Computed values

LDA run on Li2NbF6(10-10) surface (space group P-31m, #162), 12.8 Å thick (remark: doubtful: it includes the strain energy of another functional's geometry) finished: surface energy = 0.51 J/m2
rVV10 run on Hf2ZrV2Se10 (space group C2/m), P substituting for Se (next to 2 Hf and 1 V), 5% P finished: largest spin moment on one atom = 1.335 μB
r²SCAN run on NbVMo6 (space group P4/mmm), Re substituting for Mo (site 2 of 3), 1 in 24 finished: substitution energy = -0.30 eV
MACE-MPA-0 (machine-learned potential) run on Pt2Cu3 (space group C2/m, #12), neutral platinum vacancy defect, supercell size: 30 atoms, chemical potential limit: Pt-rich finished: defect formation energy = 1.24 eV
SevenNet-0 (machine-learned potential) run on La4In2O (space group I4/mmm) finished: shear modulus (Hill average) = 10.53 GPa, Young's modulus (Hill average) = 29.61 GPa, elastic constant C11 = 101.9 GPa, elastic constant C12 = 55.39 GPa, elastic constant C13 = 32.32 GPa, elastic constant C33 = 59.13 GPa
PBEsol run on V3Mo2Ru (space group Cmmm, #65) finished: density of states within about 0.4 eV of the Fermi level = 0.626 states/eV per atom, shear modulus (Hill average) = 106.0 GPa, Young's modulus (Hill average) = 279.3 GPa, Poisson's ratio (Hill average) = 0.318, longitudinal speed of sound in a polycrystal = 6.641 km/s, transverse speed of sound in a polycrystal = 3.429 km/s
HSE06@PBE run on MgZnSSe(11-20) surface (space group R3m, #160), 4.0 Å thick finished: calculated band gap = 4.00 eV
HSE06 run on La3Ni4Ga2 (space group C2/m), (010) surface, 6.3 Å film finished: calculated band gap = 0.00 eV
HSEsol run on Rb2VF2Cl4 (space group C2/m), (110) surface, 22.4 Å film finished: electron affinity = 4.53 eV
PBEsol run on FeNi2GeO6 (space group R3), neutral Ge interstitial, 40-atom cell (remark: doubtful) finished: density of states within about 0.4 eV of the Fermi level = 0.435 states/eV per atom, spin polarisation near the Fermi level = -35.68 %, net spin moment of the cell = 29.61 μB, largest spin moment on one atom = 3.695 μB
HSE06 run on Pt3Ni(100) surface (space group I4/mmm, #139), 3.8 Å thick (remark: doubtful: the cells may be in different spin or electronic states, so their differences needn't come from the stated change) finished: density of states within about 0.2 eV of the Fermi level = 0.415 states/eV per atom, spin polarisation near the Fermi level = -14.31 %, largest spin moment on one atom = 1.581 μB
MACE-MPA-0 (machine-learned potential) run on Pd12InSb3 (space group P4/mmm, #123), neutral indium on the palladium site (site 3 of 5), relative to the pure elements, supercell of 32 atoms finished: defect formation energy = 0.75 eV
PBEsol run on Na2PtTe2 (space group Cmc21) finished: bulk modulus = 26 GPa
rVV10 run on Mo2V2STe7 (space group P3m1, #156), vanadium-site iron (6-fold site), 1 of 6 replaced (remark: doubtful) finished: lattice constant a = 3.562 Å, lattice constant c = 27.60 Å, mean distance from the doped site to its 6 nearest neighbours = 2.649 Å, change in volume per atom = -0.861 %
PET-MAD-S 1.6+D3(BJ) (machine-learned potential) run on YScIn2N4 (space group P4mm, #99) (remark: without LO-TO splitting) finished: top optical phonon = 625 cm-1
r²SCAN+rVV10+SOC run on Hf3ZrC4(110) surface (space group P4/mmm, #123), 9.2 Å thick finished: work function = 4.06 eV